Relaxed structures from a DFT study of O on As's site at the Al core of the 90° Shockley partial in AlAs (F-43m)

They can include metastable forms and reference structures, such as a clean host or a free molecule. Learned potentials proposed many of the starting structures, and made any amorphous part.

The defect in the dipole's cell (Al288As287O, charge +3), relaxed in r2SCAN:
576
Lattice="19.6482 -19.728 0.0167 22.0094 19.728 -0.0284 0 0 16.0645" pbc="T T T"
As 20.446 -16.852 0.015
Al 22.741 -16.02 0.025
As 15.684 -13.567 0.012
As 22.637 -13.56 0.013
Al 18.009 -12.741 0.011
Al 24.924 -12.702 0.013
As 10.982 -10.293 0.022
As 24.898 -10.252 0.004
As 27.225 -6.995 0.001
Al 8.598 -6.152 0.009
Al 29.537 -6.215 0.018
As 8.505 -3.687 0.014
As 29.601 -3.748 0.013
Al 3.819 -2.864 0.016
Al 18.197 -2.839 0.023
Al 1.121 0.42 0.019
Al 20.803 0.443 0.013
As 35.48 2.826 0.009
As 7.654 2.877 -0.003
As 21.181 2.882 -0.01
As 14.446 3.002 -0.002
Al 23.519 3.717 -0.012
Al 37.808 3.698 -0.012
As 30.645 6.102 0.037
As 16.762 6.247 -0.004
As 23.629 6.174 -0.006
Al 32.985 6.945 0.003
Al 19.066 7.032 -0.008
Al 25.962 6.984 0.001
As 12.158 9.439 -0.015
As 25.995 9.448 -0.002
As 19.073 9.475 0.001
Al 14.459 10.238 0.023
Al 21.375 10.297 -0.008
Al 28.321 10.265 0.01
As 28.292 12.734 -0.007
As 21.329 12.753 -0.01
Al 16.724 13.494 -0.006
Al 23.636 13.572 -0.012
As 23.521 16.031 -0.022
Al 18.891 16.834 -0.024
As 3.468 -0.415 0.084
As 18.419 -0.383 0.071
Al 7.999 0.415 0.081
Al 30.63 3.621 0.096
As 14.431 12.679 0.07
Al 31.919 -3.018 0.227
Al 14.272 0.62 0.582
As 32.475 -0.611 0.742
Al 11.798 0.584 1.456
As 34.779 -0.616 1.748
As 12.098 -3.708 1.863
As 28.831 -0.477 1.935
Al 24.354 0.432 1.922
As 11.032 2.911 1.929
As 16.99 -16.846 2.017
Al 19.302 -16.016 2.024
As 19.178 -13.557 2.019
As 26.076 -13.536 2.003
Al 14.478 -12.785 2.022
Al 21.488 -12.736 2.019
As 14.473 -10.3 2.016
As 21.45 -10.275 2.011
As 28.338 -10.27 1.999
Al 9.806 -9.458 2.035
Al 16.809 -9.473 2.013
Al 30.651 -9.514 2.007
Al 23.757 -9.448 2.012
As 30.642 -7.084 2.013
As 9.789 -6.968 2.023
As 16.854 -6.992 2.008
As 23.783 -6.989 2.005
Al 12.128 -6.2 1.96
Al 19.196 -6.176 2.006
Al 26.094 -6.182 2.005
As 5.04 -3.675 2.03
As 19.329 -3.709 2.002
As 26.184 -3.72 1.995
Al 14.498 -3.367 1.967
Al 35.15 -3.047 2.016
Al 21.673 -2.861 1.994
Al 28.495 -2.936 2.012
As 21.993 -0.41 1.963
Al 39.34 0.431 1.975
Al 17.232 0.548 2.026
As 4.248 2.87 2.009
As 17.768 2.939 1.994
As 24.682 2.877 1.986
Al 34.199 3.571 2.02
Al 6.511 3.744 1.984
Al 20.084 3.738 1.998
Al 27.054 3.674 1.998
Al 13.266 3.854 1.95
As 27.13 6.141 2.006
As 34.147 6.068 2.003
As 20.181 6.188 2.002
As 13.309 6.271 1.997
Al 29.477 6.939 2.049
Al 8.713 7.023 1.962
Al 15.617 7.029 2.006
Al 22.494 7.014 2.003
As 29.495 9.422 2.021
As 15.618 9.462 2.028
As 22.525 9.472 2.003
Al 17.917 10.276 2.01
Al 24.843 10.292 2.005
As 17.874 12.724 2.013
As 24.814 12.757 2
Al 20.166 13.56 2
Al 27.132 13.587 2.005
As 20.048 16.016 1.987
Al 22.337 16.855 1.986
As 22.022 19.311 1.998
Al 32.932 -6.3 2.121
Al 7.358 -2.803 2.059
O 15.415 0.266 2.084
Al 4.666 0.428 2.069
As 7.06 -0.355 2.193
As 31.76 2.775 2.152
As 32.888 -3.866 2.266
Al 31.066 0.407 2.471
Al 14.349 0.456 3.622
As 12.025 -0.463 3.699
As 18.468 -0.384 3.945
As 38.128 -0.421 3.922
Al 27.683 0.412 3.893
Al 35.744 0.413 3.886
As 14.369 2.896 3.922
Al 9.889 3.802 3.929
As 20.462 -16.85 4.031
Al 22.76 -16.022 4.035
As 15.681 -13.575 4.026
As 22.637 -13.566 4.027
Al 18.007 -12.747 4.025
Al 24.932 -12.741 4.019
As 10.984 -10.298 4.037
As 17.978 -10.279 4.02
As 24.886 -10.29 4.018
Al 20.301 -9.46 4.019
Al 27.187 -9.49 4.01
Al 13.31 -9.446 4.019
As 27.181 -7.053 4.014
As 20.337 -6.994 4.014
As 13.324 -6.946 4
Al 29.498 -6.34 4.022
Al 15.683 -6.173 4.007
Al 22.657 -6.163 4.011
Al 8.677 -6.037 4.041
As 29.483 -3.921 4.005
As 36.287 -3.765 4.047
As 15.781 -3.651 4
As 22.774 -3.702 4.005
As 8.721 -3.508 4.037
Al 3.81 -2.87 4.03
Al 25.096 -2.877 4.001
Al 11.187 -2.795 3.964
Al 18.19 -2.839 3.976
As 25.373 -0.421 3.968
Al 1.161 0.426 4.016
Al 20.861 0.443 3.96
As 28.203 2.833 4.029
As 21.194 2.886 4.001
As 35.458 2.854 4.009
As 7.615 2.974 4.007
Al 23.534 3.717 3.997
Al 37.803 3.691 3.99
Al 16.652 3.765 3.989
As 9.87 6.238 3.958
As 16.734 6.202 4.017
As 23.644 6.179 4.006
Al 32.987 6.936 4.02
Al 12.159 7.039 3.999
Al 19.044 7.007 4.01
Al 25.976 6.999 4.011
As 12.153 9.467 4.016
As 19.063 9.455 4.014
As 26.02 9.472 4.011
Al 14.467 10.227 4.043
Al 21.366 10.286 4.012
Al 28.35 10.308 4.022
As 21.325 12.743 4.007
As 28.357 12.8 4.01
Al 16.725 13.509 4.03
Al 23.631 13.567 4.005
As 23.515 16.025 3.995
Al 18.887 16.854 3.986
As 3.503 -0.414 4.051
Al 30.618 3.616 4.149
As 30.642 6.098 4.081
As 14.449 12.657 4.089
Al 31.694 -3.043 4.267
Al 8.145 0.577 4.252
As 31.172 -0.625 4.801
Al 10.532 0.621 5.33
As 28.857 -0.623 5.775
As 34.805 -0.482 5.925
As 15.127 -0.403 5.867
Al 39.316 0.421 5.94
As 10.992 2.958 5.929
Al 13.259 3.749 5.91
As 16.972 -16.854 6.028
Al 19.292 -16.025 6.035
As 19.17 -13.564 6.036
As 26.077 -13.529 6.039
Al 14.515 -12.741 6.034
Al 21.482 -12.743 6.034
As 14.49 -10.267 6.024
As 21.442 -10.282 6.03
As 28.341 -10.273 6.019
Al 23.749 -9.458 6.022
Al 30.65 -9.498 6.045
Al 9.824 -9.43 6.045
Al 16.819 -9.448 6.023
As 16.856 -6.97 6.015
As 23.768 -7.003 6.023
As 9.837 -6.929 6.041
Al 19.195 -6.154 6.011
Al 26.079 -6.213 6.023
Al 12.179 -6.105 6.033
As 26.145 -3.761 6.019
As 5.031 -3.695 6.029
As 19.305 -3.685 5.994
As 12.244 -3.603 6.041
Al 28.458 -3.044 6.003
Al 21.657 -2.855 6.005
Al 35.124 -2.945 6.036
Al 7.345 -2.825 6.034
Al 14.638 -2.843 6.042
As 21.958 -0.402 5.986
Al 17.49 0.433 6.022
Al 24.307 0.444 5.984
As 4.25 2.878 6.031
As 17.742 2.885 6.002
As 24.663 2.887 6.012
Al 20.068 3.72 6.01
Al 27.024 3.701 6.013
Al 6.517 3.754 6.023
As 34.197 6.15 6.027
As 13.305 6.187 5.985
As 20.174 6.173 6.017
As 27.126 6.164 6.025
Al 8.72 7.015 5.977
Al 15.599 7.006 6.022
Al 22.492 7.002 6.015
As 22.522 9.461 6.018
As 29.506 9.454 6.036
Al 17.914 10.255 6.024
Al 24.841 10.283 6.019
As 17.881 12.701 6.026
As 24.809 12.746 6.012
Al 20.166 13.562 6.013
Al 27.128 13.572 6.014
As 20.048 16.023 5.997
Al 22.339 16.861 6.001
As 22.028 19.319 5.981
As 30.64 -7.063 6.053
Al 32.941 -6.293 6.109
As 6.892 -0.402 6.131
Al 4.569 0.427 6.085
Al 34.278 3.685 6.052
Al 29.47 6.973 6.065
As 15.611 9.442 6.051
As 32.904 -3.855 6.195
As 31.942 2.829 6.172
Al 32.589 0.45 6.485
As 10.539 -0.348 7.767
As 25.518 -0.414 7.938
Al 27.915 0.419 7.906
Al 35.966 0.394 7.886
Al 14.465 0.65 7.931
Al 9.872 3.796 7.933
As 20.456 -16.85 8.044
Al 22.752 -16.017 8.048
As 15.685 -13.564 8.045
As 22.64 -13.557 8.043
Al 18.008 -12.734 8.044
Al 24.927 -12.7 8.032
As 17.974 -10.263 8.038
As 24.898 -10.251 8.033
Al 13.32 -9.455 8.036
Al 27.206 -9.45 8.024
Al 20.297 -9.446 8.035
As 13.361 -6.973 8.016
As 20.327 -6.977 8.028
As 27.224 -6.998 8.033
Al 15.701 -6.158 8.029
Al 22.651 -6.156 8.028
As 36.28 -3.792 8.023
As 15.835 -3.684 8.012
As 22.768 -3.688 8.018
As 29.597 -3.748 8.049
Al 3.83 -2.862 8.046
Al 18.202 -2.869 8.023
Al 25.098 -2.861 8.016
Al 10.879 -2.812 7.987
As 18.558 -0.423 8.03
As 38.275 -0.433 7.978
Al 1.135 0.423 8.045
Al 20.889 0.437 8.014
As 35.481 2.827 8.042
As 7.646 2.886 8.026
As 21.187 2.884 8.019
As 28.233 2.856 8
As 14.335 3.024 7.991
Al 23.525 3.723 8.02
Al 37.809 3.701 8.02
Al 16.684 3.767 8.014
As 9.864 6.223 7.987
As 16.737 6.2 8.029
As 23.634 6.179 8.027
Al 12.17 6.983 8.002
Al 19.048 7.008 8.027
Al 25.967 6.992 8.035
Al 32.987 6.953 8.037
As 12.162 9.417 8.021
As 19.063 9.456 8.034
As 26.003 9.457 8.031
Al 21.368 10.288 8.026
Al 28.331 10.279 8.045
As 21.328 12.747 8.022
As 28.312 12.752 8.028
Al 16.722 13.49 8.027
Al 23.637 13.571 8.02
As 23.529 16.032 8.009
Al 18.889 16.832 8.009
As 10.986 -10.282 8.056
Al 29.535 -6.216 8.054
Al 8.622 -6.129 8.052
As 8.553 -3.654 8.052
As 3.493 -0.41 8.103
Al 8.065 0.442 8.09
Al 30.631 3.625 8.129
As 30.647 6.107 8.07
Al 14.459 10.231 8.06
As 14.429 12.672 8.105
Al 31.916 -3.018 8.261
As 32.47 -0.611 8.776
As 34.774 -0.617 9.78
As 12.243 -3.626 9.928
Al 11.075 0.639 9.893
As 16.994 -16.845 10.046
As 19.18 -13.553 10.049
As 26.072 -13.519 10.029
Al 21.489 -12.731 10.049
As 14.475 -10.292 10.048
As 21.448 -10.268 10.043
As 28.339 -10.268 10.029
Al 16.806 -9.452 10.049
Al 30.656 -9.525 10.04
Al 23.755 -9.444 10.042
As 30.643 -7.093 10.045
As 16.846 -6.971 10.048
As 23.777 -6.985 10.037
Al 19.187 -6.161 10.042
Al 26.089 -6.181 10.036
Al 12.177 -6.116 10
As 19.313 -3.694 10.044
As 26.176 -3.718 10.029
Al 35.148 -3.047 10.048
Al 14.65 -2.859 9.997
Al 21.659 -2.858 10.03
Al 28.487 -2.933 10.045
As 28.821 -0.473 9.971
As 15.072 -0.401 10.028
As 21.998 -0.408 10.014
Al 17.454 0.437 10.024
Al 24.355 0.432 9.964
Al 39.341 0.432 10.001
As 4.247 2.874 10.039
As 17.739 2.882 10.026
As 24.684 2.879 10.018
As 10.928 3.022 10.008
Al 20.065 3.717 10.027
Al 27.056 3.679 10.03
Al 6.498 3.769 10.016
As 27.136 6.147 10.038
As 34.149 6.072 10.035
As 13.293 6.199 10.032
As 20.17 6.171 10.034
Al 8.711 7.027 9.994
Al 15.602 6.991 10.046
Al 22.487 7.007 10.034
As 22.522 9.467 10.035
Al 17.908 10.258 10.043
Al 24.841 10.292 10.037
As 17.869 12.71 10.044
As 24.817 12.759 10.031
Al 20.161 13.552 10.031
Al 27.137 13.593 10.037
As 20.047 16.011 10.017
Al 22.335 16.853 10.014
As 22.022 19.309 10.018
Al 19.306 -16.012 10.052
Al 14.479 -12.778 10.054
Al 9.821 -9.428 10.067
As 9.832 -6.93 10.058
As 5.05 -3.665 10.061
Al 7.372 -2.798 10.089
Al 4.687 0.436 10.087
Al 34.199 3.574 10.052
Al 13.246 3.77 10.06
Al 29.483 6.95 10.081
As 15.609 9.43 10.06
As 29.509 9.437 10.053
Al 32.931 -6.301 10.153
As 7.108 -0.335 10.206
As 31.76 2.776 10.184
As 32.887 -3.868 10.297
Al 31.06 0.409 10.504
As 11.828 -0.471 11.903
Al 27.675 0.414 11.932
Al 35.746 0.414 11.916
As 24.884 -10.287 12.048
Al 27.186 -9.49 12.042
Al 13.313 -9.433 12.049
As 27.18 -7.052 12.043
As 13.333 -6.937 12.034
Al 29.496 -6.339 12.05
Al 22.651 -6.159 12.047
Al 15.677 -6.122 12.047
As 29.482 -3.921 12.033
As 22.762 -3.696 12.044
Al 11.15 -2.861 11.993
Al 18.163 -2.851 12.043
Al 25.087 -2.876 12.036
As 25.361 -0.419 12.016
As 38.13 -0.422 11.95
Al 1.158 0.426 12.034
Al 20.866 0.435 12.03
As 14.35 2.881 12.037
As 21.189 2.88 12.031
As 35.46 2.855 12.039
Al 16.652 3.72 12.048
Al 23.529 3.714 12.026
Al 37.806 3.693 12.019
As 23.641 6.175 12.036
As 9.854 6.275 12.011
Al 12.166 7.013 12.049
Al 19.033 6.991 12.043
Al 25.974 6.997 12.041
As 12.158 9.446 12.046
As 19.056 9.442 12.046
As 26.018 9.469 12.041
Al 21.36 10.279 12.043
As 21.321 12.737 12.038
As 28.353 12.794 12.041
Al 23.627 13.563 12.035
As 23.51 16.022 12.024
Al 18.887 16.853 12.015
As 20.46 -16.85 12.059
Al 22.757 -16.02 12.069
As 15.683 -13.573 12.055
As 22.637 -13.565 12.057
Al 18.007 -12.741 12.056
Al 24.93 -12.736 12.056
As 10.988 -10.293 12.067
As 17.977 -10.272 12.052
Al 20.299 -9.45 12.053
As 20.33 -6.983 12.051
Al 8.671 -6.048 12.07
As 36.288 -3.768 12.076
As 15.773 -3.634 12.056
As 8.694 -3.526 12.079
Al 3.803 -2.869 12.057
As 3.499 -0.412 12.058
As 18.492 -0.402 12.067
As 28.202 2.834 12.062
As 7.564 3.016 12.056
Al 9.828 3.856 12.069
As 30.643 6.1 12.113
As 16.725 6.166 12.051
Al 32.988 6.941 12.05
Al 14.466 10.221 12.074
Al 28.348 10.304 12.053
As 14.449 12.652 12.118
Al 16.724 13.505 12.06
Al 14.086 0.452 12.162
Al 30.617 3.618 12.181
Al 31.693 -3.043 12.298
Al 8.062 0.628 12.333
As 31.171 -0.625 12.832
Al 10.366 0.627 13.519
As 28.858 -0.624 13.806
As 16.855 -6.966 14.042
As 26.146 -3.762 14.048
Al 28.459 -3.045 14.033
As 34.809 -0.481 13.956
Al 24.29 0.443 14.037
Al 39.318 0.42 13.969
As 24.657 2.885 14.044
As 10.992 2.957 13.995
Al 20.065 3.712 14.041
Al 27.02 3.697 14.046
As 13.303 6.178 14.046
As 20.173 6.168 14.048
Al 8.711 7.027 14.04
Al 22.488 6.998 14.045
As 22.518 9.457 14.048
Al 24.836 10.277 14.048
As 24.8 12.739 14.042
Al 20.165 13.561 14.044
Al 27.116 13.563 14.043
As 20.047 16.023 14.027
Al 22.337 16.861 14.031
As 22.031 19.32 14.007
As 16.971 -16.855 14.058
Al 19.29 -16.026 14.066
As 19.171 -13.565 14.065
As 26.067 -13.519 14.081
Al 14.516 -12.744 14.064
Al 21.483 -12.745 14.067
As 14.492 -10.27 14.052
As 21.443 -10.284 14.06
As 28.338 -10.263 14.057
Al 23.75 -9.46 14.057
Al 30.649 -9.496 14.07
Al 9.821 -9.437 14.075
Al 16.819 -9.446 14.058
As 30.64 -7.061 14.078
As 23.769 -7.005 14.053
As 9.832 -6.939 14.072
Al 32.942 -6.292 14.137
Al 26.08 -6.214 14.054
Al 12.174 -6.113 14.059
Al 19.192 -6.148 14.059
As 5.005 -3.706 14.058
As 19.296 -3.678 14.06
As 12.239 -3.618 14.07
Al 21.648 -2.854 14.052
Al 35.127 -2.944 14.066
Al 7.307 -2.826 14.068
Al 14.621 -2.784 14.08
As 21.933 -0.4 14.067
Al 4.518 0.419 14.117
Al 17.362 0.43 14.092
As 4.23 2.876 14.072
As 17.748 2.874 14.053
Al 13.278 3.733 14.052
Al 34.279 3.685 14.082
Al 6.49 3.765 14.092
As 34.198 6.149 14.057
As 27.123 6.16 14.056
Al 15.597 7.003 14.056
Al 29.468 6.968 14.096
As 15.61 9.44 14.078
As 29.502 9.448 14.067
Al 17.914 10.254 14.055
As 17.881 12.701 14.056
As 32.906 -3.854 14.224
As 6.811 -0.413 14.176
As 31.943 2.829 14.203
As 14.99 -0.345 14.329
Al 32.592 0.45 14.515
As 10.337 -0.385 15.804
Al 10.798 -2.804 15.93
Al 27.919 0.417 15.938
Al 35.97 0.393 15.917
As 13.353 -6.993 16.045
As 15.818 -3.678 16.047
Al 25.105 -2.865 16.049
As 25.524 -0.417 15.971
As 38.281 -0.431 16.01
As 28.231 2.854 16.031
Al 9.899 3.773 16.019
Al 16.705 3.824 16.049
As 9.865 6.213 16.03
Al 12.161 7.009 16.04
As 17.977 -10.272 16.067
Al 13.319 -9.474 16.065
Al 20.301 -9.455 16.067
Al 27.205 -9.446 16.063
As 20.335 -6.987 16.06
Al 15.698 -6.189 16.059
Al 22.658 -6.161 16.061
As 36.281 -3.789 16.054
As 22.778 -3.695 16.051
